davemaoite (calcium metasilicate) in No. 221, ion: O, by: vacancy, directions: 3
functional: a search for hops corrected in HSE06 (with a learned potential, which alone relaxed some or all structures)
remark: here with no correction for the supercell's size
V_O diffusion barrier E$_{mig}$ for transport in all three directions at the HSE06 level: 0.27 eV

Y6WO12 in R-3
functional: HSE06 (on a learned potential's structures, which DFT didn't relax again where its forces were small, with any size correction from that potential's own relaxations, and in HSE06's lattice)
remark: here with no correction for the supercell's size
V_O diffusion barrier E$_{mig}$ for transport in all three directions at the HSE06 level: 1.10 eV

La$_4$O$_{12}$Ti$_3$ in No. 148
functional: HSE06 (on a learned potential's structures, which DFT didn't relax again where its forces were small, with any size correction from that potential's own relaxations, and in HSE06's lattice)
remark: here with no correction for the supercell's size
V_O diffusion barrier E$_{mig}$ for transport in all three directions at the HSE06 level: 0.80 eV

Ba$_2$HfO$_6$Ti in No. 99, ion: O, by: vacancy, directions: 3
functional: a search for hops corrected in HSE06 (with a learned potential, which alone relaxed some or all structures)
V_O diffusion barrier E$_{mig}$ for transport in all three directions at the HSE06 level: 1.49 eV

monoclinic wolframite scandium niobate
functional: a search for hops corrected in HSE06 (with a learned potential, which alone relaxed some or all structures)
remark: here with no correction for the supercell's size
V_O diffusion barrier E$_{mig}$ for transport in all three directions at the HSE06 level: 1.59 eV

Hf$_2$O$_6$Ti in No. 60, ion: O, by: vacancy, directions: 3
functional: a search for hops corrected in HSE06 (with a learned potential, which alone relaxed some or all structures)
remark: here with no correction for the supercell's size
V_O diffusion barrier E$_{mig}$ for transport in all three directions at the HSE06 level: 1.02 eV

Ba3Sn2O7 in I4/mmm, ion: O, by: vacancy, directions: 3
functional: a search for hops corrected in HSE06 (with a learned potential, which alone relaxed some or all structures)
V_O diffusion barrier E$_{mig}$ for transport in all three directions at the HSE06 level: 2.37 eV

B-niobium pentoxide in No. 15
functional: a search for hops corrected in HSE06 (with a learned potential, which alone relaxed some or all structures)
V_O diffusion barrier E$_{mig}$ for transport in all three directions at the HSE06 level: 1.49 eV

MnO$_3$Zr in No. 161
functional: HSE06 (on a learned potential's structures, which DFT didn't relax again where its forces were small, with any size correction from that potential's own relaxations, and in HSE06's lattice)
remark: here with no correction for the supercell's size
V_O diffusion barrier E$_{mig}$ for transport in all three directions at the HSE06 level: 0.73 eV

Ba$_3$Nb$_4$O$_{12}$ in No. 229
functional: HSE06 (on a learned potential's structures, which DFT didn't relax again where its forces were small, with any size correction from that potential's own relaxations, and in HSE06's lattice)
V_O diffusion barrier E$_{mig}$ for transport in all three directions at the HSE06 level: 1.05 eV

SrCoRuO5 in C2/c
functional: HSE06 (on a learned potential's structures, which DFT didn't relax again where its forces were small, with any size correction from that potential's own relaxations, and in HSE06's lattice)
V_O diffusion barrier E$_{mig}$ for transport in all three directions at the HSE06 level: 1.45 eV